When iodine(I) chloride (ICl) (P2_1/c) is calculated with DFT-LDA, the computed direct band gap is 1.263 eV.

As measured, LiGaO2 (Pna21) has a band gap of 5.2 eV. We ran HSEsol on LiGaO2 (I-42d) and found that its computed direct band gap is 4.909 eV.

We ran HSE12s on L21 AlFe2Ta and found that its computed direct band gap is 1.886 eV.

We ran HSE06 hybrid DFT on C3S (Ca3SiO5) (P-43m) and found that its computed direct band gap is 4.926 eV.